Q: What does r²SCAN give for CaMg2Au [Cmcm]?
A: The resistivity ρ at 300 K is 13 μΩ-cm.

Task: estimate the r²SCAN and r²SCAN+rVV10 result for Ba2GeTe4 [Ama2].
Answer: wavenumber of the highest-lying longitudinal polar phonon 229 cm-1

Q: What does r²SCAN give for AgGaSeS [Cc] (remark: signs depend on the cell's orientation)?
A: The piezo constant e31 is 0.01 C m⁻², the piezo constant e32 is 0.06 C m⁻², the piezo constant e33 is 0.04 C m⁻² and the piezo constant e35 is 0.08 C m⁻².

Q: What does HSE06 + spin-orbit coupling give for n-type conduction in CaCdPb [P-62m]?
A: The thermoelectric power (TEP) at 900 K with doping of 1e+18 per cubic centimetre is -57 μV/K, the thermoelectric power (TEP) at 900 K with doping of 1e+19 per cubic centimetre is -57 μV/K, the thermoelectric power (TEP) at 900 K with doping of 1e+20 per cubic centimetre is -56 μV/K and the thermoelectric power (TEP) at 900 K with doping of 1e+21 per cubic centimetre is -34 μV/K.